Simulation summary

[r2SCAN meta-GGA] InPt₈Ti₇Si₈ in F4̄3m: weighted surface energy γ̄ (Wulff shape) = 1.65 J m⁻², particle flatness (Wulff model) = 1, crystal elongation from the Wulff construction = 1, 5 nm particle formation energy = -0.708 eV per atom
[r²SCAN+rVV10] La21As16Te8 in P-3m1 (remark: with most of the surface rearranged): weighted surface energy γ̄ (Wulff shape) = 0.57 J m⁻², area fraction of the dominant facet family in the Wulff shape = 74 %, particle flatness (Wulff model) = 1.56, crystal elongation from the Wulff construction = 1, Wadell sphericity of the Wulff polyhedron = 0.82, 5 nm particle formation energy = -1.595 eV per atom